Simulation summary

HSE06 ΔSCF on r²SCAN geometries run on amorphous oxide with a metal composition of In:Ga:Zn = 2:3:1, In atom (neighbours O at 2.03, 2.09 and 2.10 Å; H at 1.72 Å; nearest metal In at 3.16 Å; 1.72 Å from the defect) at an O vacancy holding two H (charge 0; as two H on metals; the missing O was bonded to 2 In and 1 Ga; nearest metals Ga at 1.8 Å, In at 2.1 Å, In at 2.5 Å, Ga at 3.0 Å and Zn at 3.0 Å) (remark: not checked against measurements; a learned potential made the glass) finished: In 3d core-level shift (CLS) from the mean In binding energy in the pristine film = 0.22 eV
HSE06 ΔSCF run on Al₂O₃ on In₃GaZn₂O₈ (both amorphous), In atom (bonded to 4 O at 2.01 to 2.18 Å; 2.3 Å from the defect's centre; 1.1 Å into the amorphous In3GaZn2O8 from the interface) at an O vacancy (charge +2; 0.6 Å into the amorphous In3GaZn2O8 from the interface) in a stack (remark: atoms' shifts narrowly missed their lab check; one small model of the interface; includes a wider rearrangement of the stack; atoms move off their sites) finished: In 3d core-level shift with respect to the mean binding energy in the interior of a-In₃GaZn₂O₈ without the defect = 1.08 eV
HSE06 ΔSCF on r²SCAN geometries run on amorphous In-Ga mixed oxide with a molar In-to-Ga ratio of 2:1, In atom (neighbours O at 1.99, 2.03, 2.07 and 2.22 Å; nearest metal Ga at 3.00 Å; 2.51 Å from the defect) at an O vacancy (charge +2; the missing O was bonded to 3 In; nearest metals In at 2.2 Å, In at 2.3 Å, In at 2.5 Å, In at 3.4 Å and In at 3.4 Å) (remark: not checked against measurements; a learned potential made the glass; without the cell's charged background, about 0.2 eV higher per unit of positive charge) finished: In 3d core-level shift (CLS) from the mean In binding energy in the pristine film = 0.82 eV
r²SCAN ΔSCF run on amorphous oxide with a metal composition of In:Ga:Zn = 1:3:6, In atom (neighbours O at 2.10, 2.13, 2.17 and 2.20 Å; H at 1.87 Å; nearest metal Ga at 3.24 Å; 1.86 Å from the defect) at an O vacancy holding one H (charge +1; as H on metal; the missing O was bonded to 3 In and 1 Zn; nearest metals In at 2.2 Å, In at 2.5 Å, Zn at 2.5 Å, In at 2.5 Å and In at 3.0 Å) (remark: not checked against measurements; a learned potential made the glass; without the cell's charged background, about 0.2 eV higher per unit of positive charge) finished: In 3d core-level shift (CLS) from the mean In binding energy in the pristine film = 0.35 eV
HSE06 ΔSCF on r²SCAN geometries run on amorphous In-Ga mixed oxide with a molar In-to-Ga ratio of 1:5, In atom (with a share of the trapped electrons; neighbours O at 2.09, 2.18, 2.23 and 2.42 Å; nearest metal Ga at 2.58 Å; 3.24 Å from the defect) at an O vacancy holding one H (charge -1; as H on metal; the missing O was bonded to 3 Ga; nearest metals Ga at 1.7 Å, Ga at 1.8 Å, Ga at 2.2 Å, In at 3.2 Å and Ga at 3.4 Å) (remark: not checked against measurements; a learned potential made the glass; metals trap two of the electrons, and in HSE06 such forms are almost never as stable as charge +1; without the cell's charged background, about 0.2 eV higher per unit of positive charge) finished: In 3d core-level shift (CLS) from the mean In binding energy in the pristine film = -0.32 eV
r²SCAN ΔSCF run on amorphous In-Ga-Zn oxide (In:Ga:Zn = 10:1:1), In atom (neighbours O at 2.08, 2.10, 2.17, 2.19 and 2.23 Å; nearest metal Zn at 3.15 Å; 2.33 Å from the defect) at an O vacancy (charge +2; the missing O was bonded to 2 In and 1 Zn; nearest metals Zn at 1.9 Å, In at 2.2 Å, In at 2.3 Å, In at 3.2 Å and In at 3.5 Å) (remark: not checked against measurements; a learned potential made the glass; without the cell's charged background, about 0.2 eV higher per unit of positive charge) finished: In 3d core-level shift (CLS) from the mean In binding energy in the pristine film = 0.41 eV
HSE06 ΔSCF on r²SCAN geometries run on amorphous In-Zn mixed oxide with a molar In-to-Zn ratio of 2:1, In atom (with a share of the trapped electrons; neighbours O at 2.09, 2.15, 2.21 and 2.34 Å; nearest metal Zn at 2.93 Å; 2.01 Å from the defect) at an O vacancy (charge 0; the missing O was bonded to 4 In; nearest metals In at 2.0 Å, In at 2.0 Å, In at 2.5 Å, In at 2.6 Å and In at 3.3 Å) (remark: not checked against measurements; a learned potential made the glass; it may ionize in a larger cell; includes a lasting rearrangement of the glass) finished: In 3d core-level shift (CLS) from the mean In binding energy in the pristine film = -0.89 eV
r²SCAN ΔSCF run on amorphous oxide with a metal composition of In:Ga:Zn = 3:1:2, In atom (with a share of the trapped electrons; neighbours O at 2.15, 2.17 and 2.41 Å; nearest metal Zn at 2.99 Å; 1.99 Å from the defect) at an O vacancy holding one H (charge -1; as H on metal; the missing O was bonded to 1 In and 3 Zn; nearest metals Zn at 1.7 Å, Zn at 1.9 Å, In at 2.0 Å, Zn at 2.1 Å and Zn at 3.3 Å) (remark: not checked against measurements; a learned potential made the glass; it may ionize in a larger cell; metals trap two of the electrons, and in HSE06 such forms are almost never as stable as charge +1; without the cell's charged background, about 0.2 eV higher per unit of positive charge) finished: In 3d core-level shift (CLS) from the mean In binding energy in the pristine film = -0.67 eV
HSE06 ΔSCF on r²SCAN geometries run on amorphous In-Zn mixed oxide with a molar In-to-Zn ratio of 1:2, In atom (neighbours O at 2.08, 2.09, 2.10, 2.14 and 2.28 Å; nearest metal Zn at 3.05 Å), defect-free, quenched sample 6 (remark: not checked against measurements; a learned potential made the glass) finished: In 3d core-level shift (CLS) from the mean In binding energy in the pristine film = 0.09 eV
LAK ΔSCF on r²SCAN geometries run on amorphous oxide with a metal composition of In:Ga:Zn = 1:1:2, In atom (with a share of the trapped electrons; neighbours O at 2.09, 2.23, 2.23 and 2.42 Å; nearest metal Zn at 2.74 Å; 4.04 Å from the defect) at interstitial H (charge -1; as a hydroxyl; nearest metals Zn at 2.2 Å, In at 2.4 Å, Zn at 2.4 Å, Zn at 2.7 Å and Zn at 3.0 Å) (remark: not checked against measurements; a learned potential made the glass; it may ionize in a larger cell; metals trap two of the electrons, and in HSE06 such forms are almost never as stable as charge +1; without the cell's charged background, about 0.2 eV higher per unit of positive charge) finished: In 3d core-level shift (CLS) from the mean In binding energy in the pristine film = -0.70 eV
r²SCAN ΔSCF run on amorphous InGaZnO4 of low density (5.53 g/cm³), In atom (with a share of the trapped electrons; neighbours O at 2.11, 2.13, 2.38 and 2.56 Å; nearest metal In at 2.81 Å; 1.45 Å from the defect) at an O vacancy with one H 2.2 Å away (charge -1; as H on metal; the missing O was bonded to 2 In and 1 Ga; the metals nearest to the vacant site are In at 1.4 Å, In at 1.9 Å, Ga at 2.9 Å, Zn at 3.0 Å and Ga at 3.1 Å) (remark: not checked against measurements; a learned potential made the glass; it may ionize in a larger cell; metals trap two of the electrons, and in HSE06 such forms are almost never as stable as charge +1; without the cell's charged background, about 0.2 eV higher per unit of positive charge) finished: In 3d core-level shift (CLS) from the mean In binding energy in the pristine film = -0.58 eV
r²SCAN ΔSCF run on amorphous In-Ga-Zn oxide (In:Ga:Zn = 2:1:3), In atom (neighbours O at 2.09, 2.13, 2.22, 2.26 and 2.33 Å; H at 1.92 Å; nearest metal Zn at 2.92 Å; 1.92 Å from the defect) at interstitial H (charge -1; as H on metal; nearest metals In at 1.9 Å, In at 2.0 Å, In at 3.0 Å, Zn at 3.5 Å and Zn at 3.6 Å) (remark: not checked against measurements; a learned potential made the glass; usually not the lowest form at this charge; includes a lasting rearrangement of the glass; without the cell's charged background, about 0.2 eV higher per unit of positive charge) finished: In 3d core-level shift (CLS) from the mean In binding energy in the pristine film = -0.18 eV